Within r²SCAN+U shifted to the HSE06 gap, La3MnO6 [Cmc2_1, orthorhombic] is found to have a real part of the refractive index for E ∥ a at 589 nm of 2.12, a n (E ∥ b, λ = 589 nm) of 2.10 and a n (E ∥ c, λ = 589 nm) of 2.14.

ZrNi6Si4 [P-6m2, hexagonal] was studied in HSE06, where its calculated bandgap equals 0.00 eV.